DFT results

Al1 Pd5 Sc2 [Pbam], W substituting for Sc, 1 out of 8 | PET-MAD-S 1.6 (machine-learned potential) | substitution energy E_sub 4.1 eV